DFT results

crystal; system; theory; remark; result
BH* → B* + H* on B-precovered Mo(110) (23.2 B atoms/nm²); 1.12 nm² cell; rev-vdW-DF2; this method missed its lab check on clean surfaces' barriers; "Ea from the adsorbed reactant 0.07 eV; transition-state energy relative to the separately adsorbed products 0.54 eV; difference in gas-referenced transition-state energy between the covered and clean surfaces (covered − clean) -0.77 eV"
elementary step N₂H₄* → 2NH₂* on the Ir(111) surface; -; rev-vdW-DF2; this method missed its lab check; "Ea from the adsorbed reactant 0.23 eV; ETS − E(gas-phase reactant) -1.50 eV"
the reaction RuO2* → RuO* + O* on Ru(10-11); -; RPBE//rev-vdW-DF2; -; "Ea from the adsorbed reactant 0.41 eV; ETS − E(gas-phase reactant) -4.35 eV"
CH₃OH* dissociation into CH₃* and OH* on Rh(211); -; r²SCAN+rVV10//rev-vdW-DF2; "the same calculation in rev-vdW-DF2 missed its lab check; a lower path, on which other bonds change too, may exist; the slab's lower magnetic state isn't used"; "Ea from the adsorbed reactant 1.45 eV; ETS − E(gas-phase reactant) 0.47 eV"
the reaction AlH2Cl* → AlHCl* + H* on Al-terminated γ-TiAl(110); -; RPBE//rev-vdW-DF2; a bond is so stretched that an adsorbate may be little more than its pieces; Ea from the adsorbed reactant 0.14 eV
bond cleavage in adsorbed MoO₂Cl yielding MoOCl* + O* on the Mo/Si termination of tetragonal MoSi₂(110); -; optB88-vdW//rev-vdW-DF2; the same calculation in rev-vdW-DF2 missed its lab check; Ea from the adsorbed reactant 0.24 eV
SiClCH₂CHCH₂* dissociation into CH₂CHCH₂* and SiCl* on the Co/Si-terminated CoSi(100) surface; -; optB88-vdW//rev-vdW-DF2; the same calculation in rev-vdW-DF2 missed its lab check; Ea from the adsorbed reactant 0.98 eV
the reaction CHCHC* → CHC* + CH* on Ru/Si-terminated CsCl-type RuSi(110); -; RPBE//rev-vdW-DF2; -; Ea from the adsorbed reactant 1.64 eV
the reaction (CH3)3CNH2* → (CH3)3CNH* + H* on N-terminated ε-TaN(10-11); -; rev-vdW-DF2; this method missed its lab check; "Ea from the adsorbed reactant 0.82 eV; ETS − E(gas-phase reactant) -1.14 eV"
the reaction W(CH3)* → W* + CH3* on Si-terminated tetragonal WSi2(112); -; RPBE//rev-vdW-DF2; "the saddle has no imaginary mode on a rigid slab; an earlier saddle may be higher"; Ea from the adsorbed reactant 0.47 eV
reaction Ni(CO)* → Ni* + CO* on Ni/Si-terminated NiSi(111) precovered with 13.0 Si per nm²; 1.16 nm² cell; RPBE//rev-vdW-DF2; only an estimate, as no saddle converged; "Ea from the adsorbed reactant 1.61 eV; transition-state energy relative to the separately adsorbed products 0.46 eV; difference in gas-referenced transition-state energy between the covered and clean surfaces (covered − clean) 0.89 eV"